First-principles data

formula  system  method  remark  initial-state Zn 1s core-level binding energy shift relative to the Zn average in the defect-free film [eV]  Zn 1s binding energy shift without final-state effects, relative to the same atom in the absence of the defect [eV]
amorphous In-Ga-Zn oxide (In:Ga:Zn = 3:1:1)  Zn atom (neighbours O at 1.87, 1.94, 1.96 and 2.37 Å; nearest metal Zn at 2.79 Å; 2.82 Å from the defect) at interstitial H (charge +1; as a hydroxyl; nearest metals Zn at 2.4 Å, Zn at 2.4 Å, In at 2.6 Å, Zn at 2.8 Å and Zn at 2.9 Å)  r2SCAN  not checked against measurements; a learned potential made the glass; without the cell's charged background, about 0.2 eV higher per unit of positive charge; with the core hole its sign may differ  0.47  0.57
amorphous In-Ga-Zn oxide (In:Ga:Zn = 5:1:6)  Zn atom (bonded to 4 O; 3.58 Å from the defect) at an O vacancy (charge +2; the missing O was bonded to 1 In, 1 Ga and 2 Zn; nearest metals Zn at 2.0 Å, Ga at 2.1 Å, In at 2.3 Å, Zn at 2.8 Å and Zn at 3.0 Å)  r2SCAN  not checked against measurements; a learned potential made the glass; without the cell's charged background, about 0.2 eV higher per unit of positive charge; with the core hole its sign may differ  -0.03  0.28
amorphous InGaZnO4  Zn atom (bonded to 4 O; 3.94 Å from the defect) at an O vacancy (charge 0; the missing O was bonded to 2 In, 1 Ga and 1 Zn; nearest metals In at 2.1 Å, Zn at 2.2 Å, In at 2.3 Å, Ga at 2.4 Å and Zn at 3.3 Å)  r2SCAN  not checked against measurements; a learned potential made the glass; with the core hole its sign may differ  0.19  0.12
amorphous In-Zn mixed oxide with a molar In-to-Zn ratio of 1:3  Zn atom (neighbours O at 1.89, 1.90 and 2.33 Å; H at 1.66 Å; nearest metal Zn at 2.60 Å; 1.66 Å from the defect) at an O vacancy holding one H (charge -1; as H on metal; the missing O was bonded to 1 In and 3 Zn; nearest metals Zn at 1.9 Å, Zn at 2.0 Å, Zn at 2.1 Å, In at 2.1 Å and Zn at 3.0 Å)  r2SCAN  not checked against measurements; a learned potential made the glass; it may ionize in a larger cell; metals trap two of the electrons, and in HSE06 such forms are almost never as stable as charge +1; without the cell's charged background, about 0.2 eV higher per unit of positive charge; with the core hole its sign may differ  1.16  0.29
amorphous In-Ga-Zn-O (In:Ga:Zn = 2:1:1)  Zn atom (bonded to 4 O; to 5 O without the defect; 2.01 Å from the defect) at an O vacancy holding two H (charge +2; as one H on metal and a hydroxyl; the missing O was bonded to 1 In, 1 Ga and 2 Zn; nearest metals In at 1.8 Å, Zn at 2.0 Å, Zn at 2.2 Å, Ga at 2.4 Å and Zn at 3.6 Å)  r2SCAN  not checked against measurements; a learned potential made the glass; without the cell's charged background, about 0.2 eV higher per unit of positive charge; with the core hole its sign may differ  0.14  0.43
amorphous Ga-Zn oxide (Ga:Zn = 5:1)  Zn atom (bonded to 4 O; 2.94 Å from the defect) at an O vacancy holding one H (charge +1; as H on metal; the missing O was bonded to 3 Ga; nearest metals Ga at 2.0 Å, Ga at 2.4 Å, Ga at 2.5 Å, Ga at 3.1 Å and Zn at 3.5 Å)  r2SCAN  not checked against measurements; a learned potential made the glass; without the cell's charged background, about 0.2 eV higher per unit of positive charge; with the core hole its sign may differ  0.33  -0.06
amorphous In-Ga-Zn oxide (In:Ga:Zn = 5:1:3)  Zn atom (bonded to 5 O; to 6 O without the defect; 3.60 Å from the defect) at an O vacancy (charge +2; the missing O was bonded to 4 In; nearest metals In at 2.2 Å, In at 2.4 Å, In at 2.4 Å, In at 2.4 Å and Zn at 3.6 Å)  r2SCAN  not checked against measurements; a learned potential made the glass; without the cell's charged background, about 0.2 eV higher per unit of positive charge; with the core hole its sign may differ  -0.29  0.12
amorphous In-Ga-Zn oxide (In:Ga:Zn = 2:1:2)  Zn atom (neighbours O at 1.93, 1.95 and 1.98 Å; H at 1.64 Å; nearest metal In at 2.82 Å; 1.64 Å from the defect) at interstitial H (charge -1; as H on metal; nearest metals Zn at 1.6 Å, In at 2.0 Å, Zn at 2.8 Å, Zn at 3.5 Å and Zn at 3.6 Å)  r2SCAN  not checked against measurements; a learned potential made the glass; usually not the lowest form at this charge; without the cell's charged background, about 0.2 eV higher per unit of positive charge; with the core hole its sign may differ  0.05  0.04